{"compound": "Mg2PN3", "space_group": "Cmc21", "system": "Cd substituting for P, 25% Cd", "method": "PBEsol+SOC", "net spin moment of the cell [μB]": 2.997, "largest spin moment on one atom [μB]": 0.531, "largest orbital moment on one atom, in size [μB]": 0.006}
{"compound": "(101)-oriented Co2InNb2 surface", "space_group": "P4/mbm, No. 127", "system": "7.0 Å slab", "method": "r2SCAN", "surface energy [J/m2]": 2.17}
{"compound": "(001)-oriented rock-salt strontium polonide surface", "system": "13.5 Å slab", "method": "LDA", "calculated band gap [eV]": 1.66}
{"compound": "AgC3Ti4", "space_group": "P6_3/mmc, No. 194", "method": "r2SCAN", "formation energy [eV/atom]": -0.83}